DFT results

Stillinger-Weber (force field) gives CdZn7S4Se4 (P3m1) an elastic stiffness c44 of 31.81 GPa, a ν (Hill average) of 0.315, a longitudinal wave velocity of the polycrystalline aggregate of 5.030 km s⁻¹, a speed of sound (shear waves, polycrystal) of 2.613 km s⁻¹ and a Debye temperature from elastic constants of 311.2 K.
PET-OMAD-S (machine-learned potential) gives HgMg3O4 (P3m1, #156) an elastic stiffness c44 of 4.27 GPa, a ν (Hill average) of 0.438, a longitudinal wave velocity of the polycrystalline aggregate of 4.851 km s⁻¹, a speed of sound (shear waves, polycrystal) of 1.612 km s⁻¹ and a Debye temperature from elastic constants of 231.5 K.
rVV10 predicts that PtMoS3Te (P3m1, #156) has an elastic stiffness c44 of 12.45 GPa and a ν (Hill average) of 0.270.
PET-MAD-S 1.6 (machine-learned potential) gives Mg2SnGeN4 (I-4) an elastic stiffness c44 of 123.1 GPa, a ν (Hill average) of 0.263, a longitudinal wave velocity of the polycrystalline aggregate of 7.146 km s⁻¹, a speed of sound (shear waves, polycrystal) of 4.052 km s⁻¹ and a Debye temperature from elastic constants of 572.6 K.
PET-OMAD-S (machine-learned potential) gives Au2BaP2 (I4/mmm, #139) an elastic stiffness c44 of 34.05 GPa, a ν (Hill average) of 0.352, a longitudinal wave velocity of the polycrystalline aggregate of 3.579 km s⁻¹, a speed of sound (shear waves, polycrystal) of 1.708 km s⁻¹ and a Debye temperature from elastic constants of 209.3 K.
PET-MAD-S 1.6 (machine-learned potential) predicts that VHfCS (P-6m2, #187) has an elastic stiffness c44 of 131.0 GPa, a ν (Hill average) of 0.244, a longitudinal wave velocity of the polycrystalline aggregate of 6.094 km s⁻¹, a speed of sound (shear waves, polycrystal) of 3.548 km s⁻¹ and a Debye temperature from elastic constants of 496.3 K.
PET-OMat-S (machine-learned potential) gives Sn2NbZrSb2 (P4mm, #99) an elastic stiffness c44 of 58.45 GPa, a ν (Hill average) of 0.252, a longitudinal wave velocity of the polycrystalline aggregate of 4.614 km s⁻¹, a speed of sound (shear waves, polycrystal) of 2.657 km s⁻¹ and a Debye temperature from elastic constants of 307.9 K.
SevenNet-0 (machine-learned potential) predicts that MgCaSi2N4 (I-4, #82) has an elastic stiffness c44 of 104.6 GPa, a ν (Hill average) of 0.306, a longitudinal wave velocity of the polycrystalline aggregate of 8.425 km s⁻¹, a speed of sound (shear waves, polycrystal) of 4.455 km s⁻¹ and a Debye temperature from elastic constants of 655.0 K.